| compound | symmetry | case | method | remark | Sn 3d core-level shift relative to the perfect crystal [eV] |
|---|---|---|---|---|---|
| alpha-tin(II) oxide | P4/nmm | N<sub>O</sub>–Vac<sub>O</sub> complex, charge +1, atom: Sn with 1 N at 2.15 Å and 2 O at 2.15 to 2.21 Å, 2.2 Å from the defect | HSE06 ΔSCF on r²SCAN geometries | such values missed their lab check, which had only other elements | -0.06 |